First-principles data

diamond cubic elemental silicon, Ge–N defect pair (Ge_Si–N_i), charge 0, spin 1/2, about Cs symmetry, nucleus: Si with 4 Si at 2.33 to 2.36 Å, 3.73 Å from the atom with the most spin, mean of 2 alike; DD-PBE0 on HSE06 geometries (remark: the isotropic part lacks core polarization); isotropic ²⁹Si hyperfine coupling a -20.6 MHz; axial ²⁹Si hyperfine coupling b (A∥ = a + 2b) -3.31 MHz
4H-carborundum, Ti in an interstitial position (Ti_i), 4H polytype, charge +1, spin 3/2, about C3v symmetry, nucleus: Si with 4 C at 1.88 to 1.89 Å, 3.68 Å from the atom with the most spin, mean of 3 alike; HSE06 (remark: the isotropic part lacks core polarization); isotropic ²⁹Si hyperfine coupling a -4.15 MHz; axial ²⁹Si hyperfine coupling b (A∥ = a + 2b) -0.42 MHz
β-trisilicon tetranitride, Si interstitial (Si_i), charge +3, spin 1/2, about Cs symmetry, nucleus: Si with 4 N at 1.64 to 1.81 Å and 2 Si at 2.44 to 2.46 Å, part of the defect, 2.46 Å from the atom with the most spin; r2SCAN on HSE06 geometries (remark: the isotropic part lacks core polarization); isotropic ²⁹Si hyperfine coupling a -4.66 MHz; axial ²⁹Si hyperfine coupling b (A∥ = a + 2b) 0.21 MHz
alpha-quartz silicon dioxide [P3_221], H–O defect pair (H_i–O_i), charge 0, spin 1/2, about C1 symmetry, nucleus: Si with 4 O at 1.60 to 1.64 Å, 2.68 Å from the atom with the most spin; HSE06 (remark: the isotropic part lacks core polarization); isotropic ²⁹Si hyperfine coupling a 5.93 MHz; axial ²⁹Si hyperfine coupling b (A∥ = a + 2b) -0.77 MHz